SrPdSb (space group P-6m2), +3% uniaxial strain along [1-100] / DFT (LDA) / volume per atom: 25.6 A^3/atom
MgPSe2Br (space group C2/m) / DFT-PBEsol / volume per atom: 23.5 A^3/atom
TaHfSi2C4 (space group P3m1) / hybrid DFT (HSE06) / volume per atom: 12.6 A^3/atom
ordered Zr0.5Ti0.5V5 (space group C2/m) / r2SCAN+SOC / volume per atom: 14.3 A^3/atom
Ru4NbWTi2 (space group P4/mmm) / optPBE-vdW / volume per atom: 15.2 A^3/atom
InPdRuMg (space group F-43m), -0.8% biaxial strain in the (111) plane / DFT (LDA) / volume per atom: 15.1 A^3/atom
Mg3WAs3 (space group Cmcm) / PET-MAD-S 1.6 (machine-learned potential) / volume per atom: 20.3 A^3/atom
Nb6TiZr2 (space group Fmmm) / HSEsol / volume per atom: 18.5 A^3/atom
LaZn5P (space group P4/mmm) / PET-OMat-S (machine-learned potential) / volume per atom: 20.4 A^3/atom
Nb2IrCo5 (space group Amm2) / HISS / volume per atom: 12.0 A^3/atom
CoRu2W (space group P4/mmm) / DFT (LDA) / volume per atom: 12.8 A^3/atom
Ga3AgBa (space group I4mm), +0.8% biaxial strain in the (001) plane / OFR2 / volume per atom: 22.5 A^3/atom